DFT results

| Formula | Case | Functional | Remark | Result |
|---|---|---|---|---|
| pristine TiN(100) | surface Ti atom (bonded to 5 N, and to C of the adsorbate; 0.1 Å below the adsorbate-free surface's top heavy atom; one of 2 alike) beside intact adsorbed AlMe3, coverage = 0.86/nm2 | RPBE ΔSCF on r2SCAN+rVV10 geometries | its lab check passed, but had no case like this | core-level Ti 2p3/2 binding-energy shift (relative to the substrate's own line) 0.06 eV |
| TiSi2(001) (Strukturbericht C54, clean surface) | surface Ti atom (bonded to 8 Si, and to Cl and Al of the adsorbate; 0.1 Å above the adsorbate-free surface's top heavy atom) beside intact adsorbed AlCl3, coverage = 0.64/nm2 | r2SCAN ΔSCF on r2SCAN+rVV10 geometries | its lab check passed, but had no case like this; the thin slab distorts; the surface is metastable, as it has a lower form; at best metastable, as a reacted form is lower; a bond of the surface opens | core-level Ti 2p3/2 binding-energy shift (relative to the substrate's own line) 0.85 eV; initial-state part of the Ti 2p3/2 shift (relative to the substrate's own line) 1.28 eV; final-state (screening) part of the Ti 2p3/2 shift (relative to the substrate's own line) -0.43 eV |